Simulation summary

With rev-vdW-DF2, we obtain for the dissociation of adsorbed CH₃C(CH₂)OH into adsorbed CH₃C(CH)OH and H on Cu(111) (remark: not checked against measurements) a reaction energy for separately adsorbed reactants and products of 0.48 eV.

With scalar-relativistic LDA, we obtain for the Cl–Tc pair (neutral atoms, isolated) (lowest electronic state found, head-on collision, vs. center-of-mass energy) (remark: not checked against measurements) a r_min(E = 1 eV) of 1.639 Å, a r_min(E = 3 eV) of 1.584 Å, a r_min(E = 10 eV) of 1.454 Å, a r_min(E = 30 eV) of 1.258 Å, a r_min(E = 100 eV) of 1.012 Å and a r_min(E = 300 eV) of 0.791 Å.